{"compound": "Σ13(320) Mo grain boundary with S substituted at both the loose and tight sites", "method": "PET-MAD (a learned potential)", "segregation energy per point defect [eV]": -1.76, "grain boundary energy [J m-2]": 0.11, "excess free volume [angstrom]": 0.927}
{"compound": "Σ17(530) Cu grain boundary doped interstitially with C at position 1", "method": "PET-MAD (a learned potential)", "segregation energy per point defect [eV]": -0.571, "grain boundary energy [J m-2]": 0.661, "excess free volume [angstrom]": 0.338}
{"compound": "(10-14) ruthenium grain boundary containing a substitutional sulfur impurity at its compact site", "method": "PET-MAD (a learned potential)", "segregation energy per point defect [eV]": -1.37, "grain boundary energy [J m-2]": 0.752, "excess free volume [angstrom]": 0.494}
{"compound": "a Σ3 twist (110) grain boundary in Cu with S for its roomy atom and S for its tight atom", "method": "PET-MAD (a learned potential)", "segregation energy per point defect [eV]": -0.467, "excess free volume [angstrom]": 1.28}
{"compound": "Ru (10-13) GB + C interstitial (site #1)", "method": "r2SCAN (VASP, on a learned potential's structure, coarse mesh)", "segregation energy per point defect [eV]": -1.12}
{"compound": "(21-30) grain boundary in Ru with vacancies at both the loose site and the tight site", "method": "PET-MAD (a learned potential)", "segregation energy per point defect [eV]": -0.869, "grain boundary energy [J m-2]": 2.96, "excess free volume [angstrom]": 0.684}